## Mn5B2 [C2/c], +2% uniaxial strain along [010]
HSE results
calculated band-gap energy: 0.00 eV

## Zr3Fe2Cu [Cmmm, No. 65]
MS-B86bl results
DOS within ~0.2 eV of EF: 0.598 states/eV per atom

## Cd5SSeTe3 [R3m, No. 160], +4.5% biaxial strain in (0001), no Poisson relaxation
r²SCAN results
strain energy Es: 35.43 meV per atom
mean in-plane stress (negative in compression): 3.780 GPa

## Mo3Si4C7 [R3m, No. 160], under 10 GPa pressure
MS-PBEl results
remark: doubtful: the average over energy may be far from the value at the Fermi level itself, and can even change the other way
DOS within ~0.4 eV of EF: 0.338 states/eV per atom

## ScBi3Sb2Te9 [P3m1, No. 156], +1% axial strain along [11-20] at fixed cross-section
HSE06+D3 results
calculated band-gap energy: 0.64 eV

## LiPt4PdSb [P4/mmm, No. 123]
r²SCAN results
DOS within ~0.2 eV of EF: 0.561 states/eV per atom

## In3Se4 [R-3m], at 3 GPa
BEEF-vdW results
volume per atom: 25.1 A^3/atom

## C8H8BrNO2 [P21, No. 4], under 4 GPa pressure
rVV10 results
remark: doubtful: the cell isn't fully relaxed
calculated band-gap energy: 2.13 eV

## Ba2GaNbO6 [P4/mmm, No. 123], uniaxial strain ∥ [100]: -2.4%
TASK results
remark: doubtful
conduction-band effective mass: 0.46 m_e

## BaNiPdP4 [I-4m2, No. 119], uniaxial strain ∥ [100]: -1%
SevenNet-l3i5 (machine-learned potential) results
strain energy Es: 0.559 meV per atom
axial stress under uniaxial loading (tensile positive): -0.940 GPa

## MoW3S7Se [P3m1, No. 156]
r²SCAN+D3(BJ) results
calculated band-gap energy: 0.56 eV

## VW2S6 [Cm, No. 8], using the TaW2S6 cell parameters
PBEsol+DMFT results
max. long-lived d moment (PM state): 0.306 Bohr magnetons
highest instantaneous on-site magnetic moment of the d electrons: 1.809 Bohr magnetons
quasiparticle mass renormalisation: 1.230

## LaFe [Cmcm, No. 63]
PBEsol+DMFT results
max. long-lived d moment (PM state): 1.541 Bohr magnetons
highest instantaneous on-site magnetic moment of the d electrons: 2.283 Bohr magnetons
quasiparticle mass renormalisation: 2.823

## LiVTe2 [P3m1, No. 156]
r²SCAN results
mass density: 5.889 g/cm^3
mean nearest-neighbour distance: 2.732 Å

## Fe2Pt4SeS3 [Cm, No. 8]
HSE results
remark: doubtful: the run may have ended in a false, metastable or unconverged electronic or spin state
calculated band-gap energy: 0.00 eV

## SnHg4S2Te3 [I4mm, No. 107]
r²SCAN results
volume per atom: 26.7 A^3/atom

## Y2Ga4ScAlN8 [Amm2, No. 38], uniaxial strain ∥ [001]: -1%
r²SCAN results
absorption edge at α = 10 μm⁻¹: 3.508 eV
reflectance (589 nm): 20.36 %
589 nm refractive index: 2.645
imaginary refractive index (589 nm): 0.000
193 nm refractive index: 2.310
imaginary refractive index (193 nm): 1.752

## LiAlTe2 [I-42d], on the lattice of LiGaTe2
GGA-PBEsol results
mean nearest-neighbour distance: 2.649 Å
mean Al-site bond distance (CN = 4): 2.622 Å

## SrZnSi2O6 [R-3, No. 148], using the SrZnC2O6 cell parameters
DD-r²SCANH results
calculated band-gap energy: 7.88 eV

## Pu2C3-type yttrium sesquicarbide, uniaxial strain ∥ [001]: +2.4%
GGA-PBEsol results
volume per atom: 13.6 A^3/atom

## La3Y2LuO9 [P3m1, No. 156], -2.25% (10-10) biaxial strain
r²SCAN results
strain energy Es: 4.875 meV per atom
mean in-plane stress (negative in compression): -2.355 GPa

## Ga5PAs3Sb [Imm2]
PET-OMAD-S (machine-learned potential) results
formation enthalpy: -0.27 eV atom⁻¹

## Pt6ZnSb [P4/mmm]
LDA (VWN) results
DOS within ~0.2 eV of EF: 0.542 states/eV per atom

## Sc8Si [I4/mmm, No. 139]
r²SCAN results
DOS within ~0.2 eV of EF: 1.629 states/eV per atom
arithmetic mean of the Voigt and Reuss shear moduli: 28.38 GPa
aggregate Young's modulus Y (VRH): 73.80 GPa
C11: 98.76 GPa
C12: 28.71 GPa
C13: 55.43 GPa